Calculated properties

Experimentally, ZnO (wurtzite, P63mc) has a band gap of 3.2 eV. Within r2SCAN, zinc oxide (space group P42/mnm, tetragonal) is found to have a calculated smallest direct gap of 1.189 eV.
Experiment gives SnTe (NaCl type, Fm-3m) a band gap of 0.3 eV. tin(II) telluride (space group Pnma, orthorhombic) was studied in PBE+rVV10L (remark: doubtful), where its calculated smallest direct gap equals 0.537 eV.